Simulation summary

- Mn<sub>3</sub>Fe<sub>3</sub>GaSi (R3m): LAK net magnetization 1.85 μ_B/atom
- NbV (Pm-3m), at the lattice parameters of NbW: PBE net magnetization 0.00 μ_B/atom
- FeCo<sub>3</sub> (Pm-3m): PBE net magnetization 1.86 μ_B/atom
- MoVSe<sub>4</sub> (P-6m2): PBEsol net magnetization 0.13 μ_B/atom